- hexagonal La2O3 in P-3m1, Al on La's site next to Sr on La's site, charge -1, atom: Sr with 7 O at 2.40 to 2.83 Å, part of the defect: HSE06 ΔSCF on r²SCAN geometries (remark: such values missed their lab check, which had only other elements) Sr 3d XPS chemical shift vs. Sr on the La site (q = -1) 0.06 eV
- rhombohedral LaAlO$_3$ in R-3c, fluorine-strontium pair (F$_{O}$–Sr$_{La}$), charge 0, atom: Sr with 1 F at 2.54 Å, 11 O at 2.61 to 2.83 Å and 2 Al at 3.22 Å, part of the defect: r²SCAN ΔSCF (remark: such values missed their lab check, which had only other elements) Sr 3d XPS chemical shift vs. Sr on the La site (q = -1) 0.29 eV, Sr 3d initial-state CLS vs. Sr_La (q = -1) 0.26 eV, core-hole screening contribution to the Sr 3d binding-energy shift with respect to substitutional Sr_La with charge -1 0.03 eV